At the RPBE on rescaled r2SCAN geometries level, an additional N atom in a-Ru$_{72}$B$_{28}$ (in one cell, at the highest saddle of the easiest endless path, with nearby atoms Ru 1.90, Ru 1.92, Ru 2.00, Ru 2.03, B 2.05 Å away, without zero-point energy) (remark: not checked against measurements; a most stable site has a host atom moved to another place, and a lower one may have been missed; for H in metallic glasses such barriers are mostly above the measured ones; a learned potential made the glass) shows an E$_{a}$,diff of 1.56 eV.
According to PBEsol on rescaled r2SCAN geometries, an additional C atom in a-Ti$_{35}$Si$_{22}$N$_{43}$ (not ZPE-corrected, mean across cells) (remark: not checked against measurements; a most stable site has a host atom moved to another place, and a lower one may have been missed; a site's energy may be too low, if the glass itself settled; a cell of the glass isn't fully settled; the settled glass's own saddles weren't calculated, which makes the barrier unsure; for H in metallic glasses such barriers are mostly above the measured ones; a learned potential made the glass) has an E$_{a}$,diff of 2.54 eV.
At the RPBE on rescaled r2SCAN geometries level, an additional O atom in a-TaC (one structural model, bottleneck (highest saddle) of the easiest percolating pathway, distances to Ta: 1.95, 1.96, 1.99 Å, zero-point energy neglected) (remark: not checked against measurements; a site's energy may be too low, if the glass itself settled; a most stable site has a host atom moved to another place, and a lower one may have been missed; for H in metallic glasses such barriers are mostly above the measured ones; a learned potential made the glass) shows an E$_{a}$,diff of 3.64 eV.
At the PBEsol on rescaled r2SCAN geometries level, an additional C atom in a-Ti$_{47}$N$_{33}$O$_{20}$ (in one cell, at the highest saddle of the easiest endless path, with nearby atoms N 1.83, Ti 1.95, Ti 1.96, Ti 2.11, Ti 2.13 Å away, without zero-point energy) (remark: not checked against measurements; a site's energy may be too low, if the glass itself settled; a most stable site has a host atom moved to another place, and a lower one may have been missed; an unconverged hop may be higher; the chain of hops may not join up in DFT; for H in metallic glasses such barriers are mostly above the measured ones; a learned potential made the glass) shows an E$_{a}$,diff of 4.30 eV.
According to r2SCAN, an additional O atom in a-Ti$_{35}$Si$_{22}$N$_{43}$ (not ZPE-corrected, mean across cells) (remark: not checked against measurements; a most stable site has a host atom moved to another place, and a lower one may have been missed; a site's energy may be too low, if the glass itself settled; a cell of the glass isn't fully settled; the settled glass's own saddles weren't calculated, which makes the barrier unsure; for H in metallic glasses such barriers are mostly above the measured ones; a learned potential made the glass) has an E$_{a}$,diff of 2.42 eV.
At the PBEsol on rescaled r2SCAN geometries level, an extra B atom in amorphous Ti35Al15N50 (in one cell, at the highest saddle of the easiest endless path, with nearby atoms N 1.37, Ti 2.00, Ti 2.06, Ti 2.18, Ti 2.40 Å away, without zero-point energy) (remark: not checked against measurements; a most stable site has a host atom moved to another place, and a lower one may have been missed; for H in metallic glasses such barriers are mostly above the measured ones; a learned potential made the glass) shows an E$_{a}$,diff of 3.07 eV.
According to r2SCAN, an additional S atom in a-TiN (not ZPE-corrected, mean across cells) (remark: not checked against measurements; a site's energy may be too low, if the glass itself settled; a most stable site has a host atom moved to another place, and a lower one may have been missed; an unconverged hop may be higher; one hop may have a higher saddle; for H in metallic glasses such barriers are mostly above the measured ones; a learned potential made the glass) has an E$_{a}$,diff of 4.95 eV.